Calculated properties

tetragonal AcPdSi₃ (space group I4mm), (1 0 0) surface / DFT-r2SCAN / r2SCAN H₂(g) dissociative chemisorption barrier: 0.50 eV / ΔE‡_diss(H₂*, r²SCAN): 0.62 eV / H₂ dissociation TS energy (r2SCAN): 0.50 eV / adsorption energy of intact H₂ (r²SCAN): -0.12 eV / energy of dissociatively adsorbed H₂ with adjacent fragments, using the r²SCAN functional: -0.14 eV
orthorhombic BF₄Tl (space group Pnma) / G₀W₀@r²SCAN / theoretical electronic energy gap E_g in the G0W0 approximation: 9.35 eV
monoclinic Cs₃Cu₈Se₆ (space group C2/m), (0 0 1) surface / DFT-PBE (remark: perhaps lowered by a distortion) / surface energy per unit area: 0.17 J/m^2
cubic BiLiPd₂ (space group Fm3̄m), (1 1 1) surface / DFT-r2SCAN (remark: perhaps lowered by a distortion) / surface energy per unit area: 0.70 J/m^2
Ca2LaMg4Ge4 (space group Immm) / DFT-r2SCAN / formation enthalpy: -0.62 eV atom⁻¹
hexagonal AuPb₂ (space group P6₃mc), (101̄0) surface / r²SCAN+rVV10 (remark: perhaps lowered by a distortion) / surface energy per unit area: 0.60 J/m^2
LaTi3SnBi3 (space group Fmmm) / DFT-r2SCAN / formation enthalpy: -0.52 eV atom⁻¹
hexagonal BaCuP (space group P6₃/mmc), (101̄1) surface / DFT-PBE / surface energy per unit area: 0.73 J/m^2
K3B6O10Br (space group R3m) / DFT-r2SCAN / formation enthalpy: -2.54 eV atom⁻¹
IrGaSn (space group R-3m) / DFT-r2SCAN / net magnetic moment μ: 0.00 μB per atom
monoclinic BaO₁₂Sr₆ (space group C2/m) / DFT-r2SCAN / formation enthalpy: -2.25 eV atom⁻¹
YPd2Ga (space group Pnma) / DFT-r2SCAN / formation enthalpy: -0.92 eV atom⁻¹
rhombohedral O₆ReTa (space group R3̄) / r²SCAN+rVV10 / volume: 12.7 Å^3/atom
CeRh2 (space group Fd-3m) / DFT-PBE / formation enthalpy: -0.70 eV atom⁻¹
orthorhombic O₈V₂Zn₃ (space group Imm2) / DFT-r2SCAN / formation enthalpy: -2.08 eV atom⁻¹
cotunnite NOTa / DFT-r2SCAN / theoretical VBM–CBM gap: 0.39 eV; vs experiment: NOTa (P21/c): band gap = 2.5 eV
orthorhombic GaSi₂Zr (space group Cmcm) / DFT-r2SCAN / formation enthalpy: -0.41 eV atom⁻¹
orthorhombic BaGe₂Rh₃ (space group Imma) / DFT-r2SCAN / surface energy for the energetically favored orientation and termination: 1.00 J/m^2
trigonal AlNi₂Pt₆ (space group P3̄1m), (0001) surface / DFT-PBE / electron work function: 5.19 eV
Si: silicon with 1 B and 1 C added, in charge state +1, structure 2f9650 / PBEsol / net change in energy since the start: 0.21 eV
Ac2Pt (space group Pnma) / DFT-r2SCAN / crystallographic density D_x: 10.10 g cm⁻³ / energy above the convex hull of competing phases: 65 meV/atom / energy of cohesion: 5.08 eV atom⁻¹ / N(E_F): 0.97 per eV per atom
mixed CF₃/Sb-terminated Ge(111) (CF₃:Sb = 2:1) / r²SCAN / ionisation energy: 5.70 eV / electron affinity: 5.35 eV
BAs–BP alloy (25% BP) doped with Si to 10^17.5 cm⁻³ and grown at 900 °C at anion share 0 / r²SCAN / log10 of the hole concentration in cm⁻³: 17.40 / acceptor level E_A: 0.0530 eV / solute supersaturation Δμ: -0.587 eV
MnO/CaO/Mo(100) heterostructure (ε = −2%) / r²SCAN / work function (WF): 2.86 eV / ordering energy E_ord: 21.5 meV / film stress × thickness: -9.39 N/m / work of separation: 1.80 J/m^2